crystal; system; theory; remark; result
vacant O site in low-density amorphous InGaZnO4 (mass density 5.24 g/cm³); 168-atom sample no. 7, Fermi level at the conduction band minimum, against ½O2; HSE06 (relaxed in HSE06); "a learned potential made the glass; not checked against measurements"; "formation energy at the most stable site (charge +2) 2.58 eV; formation energy at the most stable site (charge 0) 2.16 eV"
oxygen interstitial (O_i) in amorphous In-Ga oxide with In:Ga = 1:5; at a site where it rests at charge 0 as a peroxide ion, with O bonded to Ga at 1.89 Å, In at 2.19 Å, and O bonded to Ga at 1.92 Å, Ga at 1.99 Å; DFT-HSE06; "a learned potential made the glass; not checked against measurements, and a related check on crystals missed; one site in one model"; transition level above valence band (0/-2) 1.67 eV
gas-phase reaction ZnH(SH) → ZnH + SH; -; a collision-limit estimate on CCSD(T)//PBE0-D3(BJ); not checked against measurements; "log10 of an upper bound on the high-pressure rate constant in s⁻¹ (200 °C) -23.8; log10 of an upper bound on the high-pressure rate constant in s⁻¹ (300 °C) -16.7; log10 of an upper bound on the high-pressure rate constant in s⁻¹ (400 °C) -11.8"
clean Co(0001) surface; "HfCl4 adsorbed on a full inhibitor layer of acetic acid (bound by AcOH → C2H3O2* + ½ H2; 6.8 per nm²), 1.47 nm² cell"; r2SCAN+rVV10; -; "shortest distance from the molecule's Hf to an inhibitor's H 3.24 Å; height of the precursor's Hf above the undisturbed layer's top heavy atom 3.5 Å; net Bader charge of the adsorbed molecule -0.04 e"
clean W(110) surface; "MoCl5 adsorbed on a full inhibitor layer of CF3COOH (bound by CF3COOH → C2OF3* + O* + ½ H2; 3.4 per nm²), less one molecule per cell,, 1.48 nm² cell"; transition-state theory on rev-vdW-DF2//r2SCAN+rVV10; "not checked against measurements; with estimated vibrations"; "Arrhenius activation energy of molecular desorption (400 °C) 1.97 eV; log10 of the rate constant of molecular desorption in s⁻¹ (250 °C) -0.4; log10 of the rate constant of molecular desorption in s⁻¹ (400 °C) 3.9; log10 of the rate constant of molecular desorption in s⁻¹ (550 °C) 6.6"
perovskite-structured SrHfO3; (110) film at -2% biaxial strain, space group Pnma, pseudocubic axes a ≤ b, single domain at 0 K and fixed strain; DFT-PBEsol; not checked against measurements; "mean static permittivity 25.7; static permittivity normal to the film 29.8; static permittivity along a 27.0; static permittivity along b 27.0; static permittivity along c 23.1"
diamond-cubic Ge; substitutional phosphorus adjacent to substitutional arsenic (P_{Ge}–As_{Ge}), in its lowest form at each charge; DD-r2SCAN; -; "relaxation volume (charge 0) 1.4 Å³; slope of the formation energy with tensile biaxial strain in the (001) plane (charge 0) -8 meV/%; slope of the formation energy with tensile strain under uniaxial stress along [110] (charge 0, minimum over orientations) -38 meV/%; slope of the formation energy with tensile strain under uniaxial stress along [110] (charge 0, maximum over orientations) 30 meV/%"
I2 intrinsic stacking fault on (0001) in a random hcp Ru0.833W0.167 alloy; without segregation; DFT-r2SCAN; rough; expansion normal to the fault 0.07 Å